First-principles data

An O atom (neighbours Ga at 1.90 Å (which has 4 O), In at 2.11 Å (5 O), In at 2.13 Å (5 O); 2.66 Å from the defect) at an O vacancy holding one H (charge -1; as H on metal; the missing O was bonded to 1 In, 1 Ga and 1 Zn; nearest metals In at 1.8 Å, Zn at 1.9 Å, Ga at 2.1 Å, In at 2.7 Å and In at 3.5 Å) in amorphous InGaZnO4 was studied in r2SCAN (remark: not checked against measurements; a learned potential made the glass; it may ionize in a larger cell; metals trap two of the electrons, and in HSE06 such forms are almost never as stable as charge +1; without the cell's charged background, about 0.2 eV higher per unit of positive charge; with the core hole its sign may differ), where its O 1s binding energy shift in the initial-state approximation, relative to the O mean in the pristine film equals 0.29 eV and its initial-state contribution to the O 1s binding energy shift, referenced to the same atom with no defect present equals 0.42 eV.